{"compound": "tetragonal Ta4NbGe3", "space_group": "I4/mcm, #140", "method": "HISS", "density of electronic states g(E) within roughly 0.4 eV on either side of the Fermi level [states/eV per atom]": 0.374}
{"compound": "Nb6MoRu", "space_group": "I4/mmm", "system": "Au substituting for Ru, 1 in 4", "method": "OFR2", "density of electronic states g(E) within roughly 0.4 eV on either side of the Fermi level [states/eV per atom]": 0.758}